## monoclinic Gd6As2P3Te (C2/m, monoclinic)
HSE06 results
formation energy: -1.7 eV/atom

## rhombohedral Ga5P2As2Sb (R3m, rhombohedral)
GFN1-xTB (tight binding) results
elastic constant C44: 25.05 GPa
Poisson's ratio (Hill average): 0.307
Vickers hardness (empirical estimate): 4.051 GPa
longitudinal speed of sound in a polycrystal: 4.546 km/s
transverse speed of sound in a polycrystal: 2.399 km/s
elastic Debye temperature: 275.7 K

## triclinic NaAgI6 (P-1, triclinic), -0.75% equibiaxial strain in (001)
PBEsol results
volume: 41 Å³/atom

## GaAlBSb3 (Cm)
SevenNet-0 (machine-learned potential) results
lowest optical phonon at the zone centre (negative if imaginary): 52.92 cm⁻¹